Calculated properties

Within PBEsol, PbGeSi₂O₈ in Immm, orthorhombic is found to have a V/N of 9.7 Å^3/atom.
Ag2SnPbBr6 in Cm was studied in r2SCAN, where its lowest Γ-point phonon frequency excluding acoustic modes (imaginary reported as negative) equals 15.81 1/cm, its relative permittivity εr (electronic contribution, averaged over directions) equals 4.017 and its direction-averaged n(0) equals 2.004.
Ge₃Se in Cmcm, orthorhombic was studied in LDA, where its electronic DOS in a window of about ±0.2 eV centered on the Fermi energy equals 0.442 states/eV per atom.
Within SCAN+rVV10, MgLu3O in Pm-3m is found to have a V/N of 19.9 Å^3/atom.
ScZrAu₆ in P4/mmm, tetragonal was studied in optB88-vdW (remark: doubtful: it includes the strain energy of another functional's geometry), where its formation energy per atom equals -0.39 eV per atom.
Within LDA, BeZnSe₂ in R3m, rhombohedral (+1% uniaxial strain parallel to [0001]) is found to have a theoretical lowest direct bandgap of 1.985 eV.
wolframite-type scandium tantalate (-1% uniaxial strain parallel to [100]) was studied in r2SCAN, where its V/N equals 11.6 Å^3/atom.
NaLiZn₂I₆ in Cm, monoclinic was studied in PBEsol+D3, where its electron band mass equals 0.34 mₑ.